Simulation summary

Formula & Symmetry & Case & Theory & Remark & Isotropic hyperfine interaction with the oxygen-17 nucleus [MHz] & b(¹⁷O) in A∥ = a + 2b [MHz] & Oxygen-17 quadrupole coupling constant (QCC) [MHz] & Local spin population from Voronoi analysis [electrons] \\
\hline
alpha-quartz SiO2 & P3221 & interstitial Au, charge 0, spin 1/2, about C1 symmetry, nucleus: O with 2 Si at 1.61 to 1.62 Å, 3.1 Å from the atom with the most spin & DD-PBE0 on HSE06 geometries & this charge is never the stable one & -10.7 & -1.91 & -5.60 & 0.019 \\